Si(SiH$_3$)$_2$(OH)-GeH$_3$ + H$_2$O$_2$ reaction in water (Si–Ge bond oxidation, cluster model of SiGe), 3 additional explicit water molecules, 1 M etchant, stepwise oxidation; r2SCAN-D4/SMD//B3LYP-D4 (remark: this method missed its lab check; the change with temperature is unreliable; ωB97M-V's barriers for Ge and SiGe are far above those from measured etch rates); log10 of the Eyring rate constant per bond (s⁻¹) at 80 °C and 1 M etchant 2.0
oxidation reaction between H$_2$O$_2$(aq) and the silicon-carbon bond of SiF$_3$-CH$_3$ (cluster representation of a low-permittivity organosilicate), 3 additional explicit water molecules, 1 M etchant, stepwise oxidation; r2SCAN-D4/SMD//B3LYP-D4 (remark: this method missed its lab check; the change with temperature is unreliable); log10 of the Eyring rate constant per bond (s⁻¹) at 80 °C and 1 M etchant -0.4
Si-Si bond cleavage in Si(SiH$_3$)$_2$(OH)-SiH$_3$ (a cluster model of silicon) by HF$_2$⁻ in aqueous solution, 6 additional explicit water molecules, 1 M etchant, associative mechanism; r2SCAN-D4/SMD//B3LYP-D4 (remark: this method missed its lab check; the change with temperature is unreliable); log10 of the Eyring rate constant per bond (s⁻¹) at 80 °C and 1 M etchant -1.4
borosilicate glass (BSG) wet-etch step in which aqueous OH⁻ cleaves the B–O bond of the model cluster [B(OH)$_2$F-OSiH$_3$]⁻, extra explicit H2O: 3, etchant: 1 mol/L, mechanism: dissociative; ωB97M-V/C-PCM//B3LYP-D4 (remark: this method missed its lab check; the change with temperature is unreliable; continuum solvation is poor at so high a charge); log10 of the Eyring rate constant per bond (s⁻¹) at 80 °C and 1 M etchant 0.4
Si–Si bond scission in Si(GeH$_3$)$_2$(OH)-SiH$_3$ (SiGe cluster model) by aqueous F⁻, 3 additional explicit water molecules, 1 M etchant, associative mechanism; r2SCAN-D4/SMD//B3LYP-D4 (remark: this method missed its lab check; the change with temperature is unreliable); log10 of the Eyring rate constant per bond (s⁻¹) at 80 °C and 1 M etchant 0.7
Si–Ge bond cleavage in Si(GeH$_3$)(OH)$_2$-GeH$_3$ (SiGe cluster model) by HF with HCl in aqueous solution, 3 additional explicit water molecules, 1 M preassociated etchant, associative pathway; ωB97M-V/C-PCM//B3LYP-D4 (remark: this method missed its lab check; the change with temperature is unreliable; ωB97M-V's barriers for Ge and SiGe are far above those from measured etch rates); per-bond log10 TST rate (rate in s⁻¹) for 1 M preassociated etchant at T = 80 °C -0.9
the aqueous cleavage of the Si-C bond of Si(OH)3-CH2SiH3 (a cluster model of SiC or SiCO) by water, 4 further explicit waters, in pure water, associative path; r2SCAN-D4/SMD//B3LYP-D4 (remark: this method missed its lab check; the change with temperature is unreliable); log₁₀(k$_{TST}$/s⁻¹) per bond (pure H₂O, 80 °C) -13.1; log₁₀(k$_{TST}$/s⁻¹) per bond (pure H₂O, 160 °C) -10.3
HF$_2$⁻ attack on SiH$_2$(GeH$_3$)–H (molecular model of SiGe) in water with rupture of the Si–H bond, 3 additional explicit water molecules, 1 M etchant, associative mechanism; LC-ωPBE-D3(BJ)/SMD//B3LYP-D4 (remark: this method missed its lab check; the change with temperature is unreliable); log10 of the Eyring rate constant per bond (s⁻¹) at 80 °C and 1 M etchant 0.0
the aqueous cleavage of the Hf-N bond of Hf(OH)3-NH2 (a cluster model of the oxidised surface of a nitride of Hf) by F⁻, 3 further explicit waters, etchant at 1 mol/L, a path on which the metal first binds the new group; PBE0-D3(BJ)/SMD//B3LYP-D4 (remark: this method missed its lab check; the change with temperature is unreliable; the metal has fewer neighbors than in many solids, so may react far more easily than its film; the metal may hold too few waters; ωB97M-V's barriers on metals are below measured ones); log10 of the Eyring rate constant per bond (s⁻¹) at 80 °C and 1 M etchant 6.5
the aqueous cleavage of the Si-Si bond of SiH-Si at a corner of a ten-atom cage cut from silicon and capped with H, as on a (111) face (a cluster model of silicon) by HF, 3 further explicit waters, etchant at 1 mol/L, associative path; r2SCAN-D4/SMD//B3LYP-D4 (remark: this method missed its lab check; the change with temperature is unreliable); log10 of the Eyring rate constant per bond (s⁻¹) at 80 °C and 1 M etchant -7.6
the aqueous cleavage of the Sn-O bond of Sn(CH3)(OH)2-OSn(OH)2CH3 (a cluster model of a tin-oxo resist) by OH⁻, 3 further explicit waters, etchant at 1 mol/L, hydrolysis; ωB97M-V/C-PCM//B3LYP-D4 (remark: this method missed its lab check; the change with temperature is unreliable; rough, as its top isn't a saddle; the metal has fewer neighbors than in many solids, so may react far more easily than its film; the metal may hold too few waters; ωB97M-V's barriers on metals are below measured ones; forms with a further bridge, which can be much lower, were left out); log10 of the Eyring rate constant per bond (s⁻¹) at 80 °C and 1 M etchant 7.1
the aqueous cleavage of the Si-O bond of Si(OH)2-O in the ring Si(OH)2O(Si(OH)2O) (a cluster model of strained SiO2) by OH⁻, 3 further explicit waters, etchant at 1 mol/L, associative path; PBE0-D3(BJ)/SMD//B3LYP-D4 (remark: this method missed its lab check; the change with temperature is unreliable); log10 of the Eyring rate constant per bond (s⁻¹) at 80 °C and 1 M etchant 6.7
F⁻-induced Si–N bond scission in SiF$_3$-NHSiH$_3$ (a cluster representing silicon nitride) in water, 3 additional explicit water molecules, 1 M etchant, associative mechanism; LC-ωPBE-D3(BJ)/SMD//B3LYP-D4 (remark: this method missed its lab check; the change with temperature is unreliable; ωB97M-V's Si-N barriers are far below those from measured etch rates); log10 of the Eyring rate constant per bond (s⁻¹) at 80 °C and 1 M etchant 5.9
Si–N bond cleavage in Si(NH$_2$)$_3$-NHBH$_2$ (a cluster model of SiBN) by HF together with H$_3$O⁺ in aqueous solution, 3 additional explicit water molecules, 1 M preassociated etchant, associative pathway; LC-ωPBE-D3(BJ)/SMD//B3LYP-D4 (remark: this method missed its lab check; the change with temperature is unreliable; probably overstates the barrier, as another protonated group would leave first; ωB97M-V's Si-N barriers are far below those from measured etch rates); per-bond log10 TST rate (rate in s⁻¹) for 1 M preassociated etchant at T = 80 °C -4.6
aqueous-phase Si-O bond-breaking reaction between the H$_2$F$_3$⁻ anion and Si(OH)$_3$-OH, 3 additional explicit water molecules, 1 M etchant, associative mechanism; DLPNO-CCSD(T)/CBS//B3LYP-D4 plus ωB97M-V/SMD solvation (remark: this method missed its lab check; the change with temperature is unreliable); log10 of the Eyring rate constant per bond (s⁻¹) at 80 °C and 1 M etchant 4.4
breaking of the Ge-O bond in a cluster model of GeO$_2$, Ge(OH)$_3$-OGe(OH)$_3$, on reaction with H$_2$PO$_4$⁻ in the aqueous phase, 3 additional explicit water molecules, 1 M etchant, associative mechanism; ωB97M-V/C-PCM//B3LYP-D4 (remark: this method missed its lab check; the change with temperature is unreliable); log10 of the Eyring rate constant per bond (s⁻¹) at 80 °C and 1 M etchant 6.1; log10 of the Eyring rate constant per bond (s⁻¹) at 160 °C and 1 M etchant 7.3
the aqueous cleavage of the Ge-Te bond of GeH2(OH)-TeGeH3 (a cluster model of GeTe) by water, 3 further explicit waters, in pure water, direct path with no adduct; PBE0-D3(BJ)/SMD//B3LYP-D4 (remark: this method missed its lab check; the change with temperature is unreliable); log₁₀(k$_{TST}$/s⁻¹) per bond (pure H₂O, 80 °C) 2.5; log₁₀(k$_{TST}$/s⁻¹) per bond (pure H₂O, 160 °C) 2.8
aqueous oxidation of the Si-Si bond of Si(SiH3)2(OH)-SiH3 (a cluster model of silicon) by H2O2 with F⁻, multi-step oxidation pathway, 3 extra explicit waters, 1 mol L⁻¹ pre-associated etchant; ωB97M-V/C-PCM//B3LYP-D4 (remark: this method missed its lab check; the change with temperature is unreliable); per-bond log10 TST rate (rate in s⁻¹) for 1 M preassociated etchant at T = 80 °C 1.2
the aqueous cleavage of the Si-Si bond of Si(SiH3)F2-SiH3 (a cluster model of silicon) by HF with H3O⁺, 3 further explicit waters, etchant at 1 mol/L, its parts already together, associative path; DLPNO-CCSD(T)/CBS//B3LYP-D4 plus ωB97M-V/SMD solvation (remark: this method missed its lab check; the change with temperature is unreliable); per-bond log10 TST rate (rate in s⁻¹) for 1 M preassociated etchant at T = 80 °C -6.3
the aqueous cleavage of the Si-O bond of Si(OH)-O at a bridgehead of the cage Si(OSiH2O)3SiH (a cluster model of SiO2) by H3PO4, 3 further explicit waters, etchant at 1 mol/L, associative path; ωB97M-V/C-PCM//B3LYP-D4 (remark: this method missed its lab check; the change with temperature is unreliable); log10 of the Eyring rate constant per bond (s⁻¹) at 80 °C and 1 M etchant -0.7; log10 of the Eyring rate constant per bond (s⁻¹) at 160 °C and 1 M etchant -0.4
the aqueous cleavage of the Si-N bond of Si(OSiH3)2(NH2)-NHSiH3 (a cluster model of silicon oxynitride) by F⁻, 3 further explicit waters, etchant at 1 mol/L, associative path; r2SCAN-D4/SMD//B3LYP-D4 (remark: this method missed its lab check; the change with temperature is unreliable; ωB97M-V's Si-N barriers are far below those from measured etch rates); log10 of the Eyring rate constant per bond (s⁻¹) at 80 °C and 1 M etchant 0.1
Si–O bond cleavage in Si(OCH$_3$)$_2$(CH$_2$CH$_2$CH$_3$)-OCH$_3$ via acid hydrolysis with H$_3$O⁺ in water, 3 additional explicit water molecules, 1 M etchant, associative mechanism; ωB97M-V/C-PCM//B3LYP-D4 (remark: this method missed its lab check; the change with temperature is unreliable; probably too high, as the hydronium must stay beside the bond); log10 of the Eyring rate constant per bond (s⁻¹) at 80 °C and 1 M etchant -1.0; log10 of the Eyring rate constant per bond (s⁻¹) at 160 °C and 1 M etchant -0.2
aqueous cleavage of the Zn-O bond of Zn(OH)(H2O)2-OGa(OH)2(H2O) (a cluster model of an oxide of In, Ga, Zn or Sn, such as IGZO or ITO) by oxalic acid, 3 extra explicit H2O, [etchant] = 1 M, incoming ligand coordinates to the metal first; r2SCAN-D4/SMD//B3LYP-D4 (remark: this method missed its lab check; the change with temperature is unreliable; the metal has fewer neighbors than in many solids, so may react far more easily than its film; the metal may hold too few waters; ωB97M-V's barriers on metals are below measured ones; forms with a further bridge, which can be much lower, were left out); log10 of the Eyring rate constant per bond (s⁻¹) at 80 °C and 1 M etchant 8.7
oxidation of the Si–H bond in the silicon cluster model SiH(SiH$_3$)$_2$–H by HO$_2$⁻ in aqueous solution, 3 additional explicit water molecules, 1 M etchant, stepwise oxidation; r2SCAN-D4/SMD//B3LYP-D4 (remark: this method missed its lab check; the change with temperature is unreliable); log10 of the Eyring rate constant per bond (s⁻¹) at 80 °C and 1 M etchant 5.8